Calculations on CCaFe2ScSi2 [Cm] with DFT-r2SCAN yield a Sc NQCC (absolute value) of 6.55 MHz, a highest pure quadrupole resonance frequency of scandium of 1.29 MHz, a carbon electric field gradient (V_zz) of -3.19 ×10²¹ V/m² and an asymmetry parameter η of the C EFG tensor of 0.43.
Calculations on AsMnZr [I4/mmm] with DFT-r2SCAN yield a Mn NQCC (absolute value) of 26.2 MHz, a highest pure quadrupole resonance frequency of manganese of 7.61 MHz, an arsenic electric field gradient (V_zz) of 1.32 ×10²¹ V/m², an asymmetry parameter η of the As EFG tensor of 0.00, an As NQCC (absolute value) of 9.92 MHz and a highest pure quadrupole resonance frequency of arsenic of 4.96 MHz.
Calculations on NaMoO3F [P21/m] with DFT-r2SCAN yield a Mo NQCC (absolute value) of 4.40 MHz, a highest pure quadrupole resonance frequency of molybdenum of 1.17 MHz, a fluorine electric field gradient (V_zz) of 5.99 ×10²¹ V/m² and an asymmetry parameter η of the F EFG tensor of 0.01.
Calculations on AlBi2MgO6 [P21/c] with DFT-r2SCAN yield a Mg NQCC (absolute value) of 1.62 MHz, a highest pure quadrupole resonance frequency of magnesium of 0.431 MHz, an aluminum electric field gradient (V_zz) of 0.30 ×10²¹ V/m², an asymmetry parameter η of the Al EFG tensor of 0.19, an Al NQCC (absolute value) of 1.07 MHz and a highest pure quadrupole resonance frequency of aluminum of 0.320 MHz.
With DFT-r2SCAN, we obtain for Ca2Pt2Sr [P4/mbm] a Ca NQCC (absolute value) of 3.26 MHz and a highest pure quadrupole resonance frequency of calcium of 0.698 MHz.
Calculations on SrCaZnGa [Amm2] with DFT-r2SCAN yield a Ca NQCC (absolute value) of 1.22 MHz, a highest pure quadrupole resonance frequency of calcium of 0.261 MHz, a zinc electric field gradient (V_zz) of 7.12 ×10²¹ V/m², an asymmetry parameter η of the Zn EFG tensor of 0.64, a Zn NQCC (absolute value) of 21.0 MHz and a highest pure quadrupole resonance frequency of zinc of 5.89 MHz.
Calculations on AsLaTe [Pnma] with r2SCAN+rVV10 yield an As NQCC (absolute value) of 227 MHz, a highest pure quadrupole resonance frequency of arsenic of 116 MHz, a tellurium electric field gradient (V_zz) of 5.53 ×10²¹ V/m² and an asymmetry parameter η of the Te EFG tensor of 0.06.
Calculations on Nb2TaW [P4/mmm] with DFT-r2SCAN yield a Nb NQCC (absolute value) of 3.23 MHz, a highest pure quadrupole resonance frequency of niobium of 0.539 MHz, a tungsten electric field gradient (V_zz) of -3.06 ×10²¹ V/m² and an asymmetry parameter η of the W EFG tensor of 0.00.
Calculations on AlPt6Zn [P4/mmm] with DFT-r2SCAN yield an Al NQCC (absolute value) of 0.798 MHz and a highest pure quadrupole resonance frequency of aluminum of 0.240 MHz.
Calculations on Li3N4NaO12 [R32] with DFT-r2SCAN yield a Li NQCC (absolute value) of 0.018 MHz and a highest pure quadrupole resonance frequency of lithium of 0.010 MHz.
Calculations on GaRu5Sc2Si2 [P4/mbm] with DFT-r2SCAN yield a Ga NQCC (absolute value) of 15.0 MHz, a highest pure quadrupole resonance frequency of gallium of 7.52 MHz, a silicon electric field gradient (V_zz) of 0.65 ×10²¹ V/m² and an asymmetry parameter η of the Si EFG tensor of 0.87.
Calculations on CuGa3La2 [P-6m2] with DFT-r2SCAN yield a Cu NQCC (absolute value) of 45.6 MHz and a highest pure quadrupole resonance frequency of copper of 22.8 MHz.